First-principles data

Task: estimate the r2SCAN with independent particles and G0W0's gap result for Li2ZnSiO4 (Pc) (gap: G0W0, wavelength: 589, thickness: 500).
Answer: spread in the absorption edge across light polarizations 0.20 eV, α(589 nm) 0.00 per μm, high-frequency dielectric constant ε∞ in the independent-particle approximation 2.56 and Abbe coefficient 83.7

Q: What does r2SCAN with independent particles and HSE06's gap give for BaZnBr4 (I41/a) (gap: HSE06, wavelength: 589, thickness: 500)?
A: The spread in the absorption edge across light polarizations is 0.20 eV, the α(589 nm) is 0.00 per μm, the high-frequency dielectric constant ε∞ in the independent-particle approximation is 3.38 and the Abbe coefficient is 30.6.

Q: What does r2SCAN with independent particles and HSE06's gap give for CuGaCl4 (P-42c) (gap: HSE06, wavelength: 193, thickness: 500)?
A: The spread in the absorption edge across light polarizations is 0.01 eV, the α(193 nm) is 10.43 per μm, the photovoltaic efficiency limit for an absorber thickness of 500 nm is 0.0 %, the high-frequency dielectric constant ε∞ in the independent-particle approximation is 1.96 and the Abbe coefficient is 35.9.

Task: estimate the r2SCAN with independent particles and HSE06's gap result for BiCd2GaO6 (R3) (gap: HSE06, wavelength: 589, thickness: 500).
Answer: spread in the absorption edge across light polarizations 0.26 eV, α(589 nm) 0.42 per μm, photovoltaic efficiency limit for an absorber thickness of 500 nm 15.9 % and high-frequency dielectric constant ε∞ in the independent-particle approximation 4.76